When BaSrLa2N2O2 [R3m] (R3m order with 10% unlike pairs) is calculated with HSE06, the total energy with respect to the R3m configuration with 40% unlike-atom pairs is 46.06 meV/atom. We ran HSE06+D3 on ZrTeFI [R3m] (ordered, space group R3m, 55% unlike pairs) and found that its total energy with respect to the R3m configuration with 40% unlike-atom pairs is 10.65 meV/atom. We ran HSE06 on NaBiS2 [Cm] and found that its total energy with respect to the R3m configuration with 40% unlike-atom pairs is 74.56 meV/atom.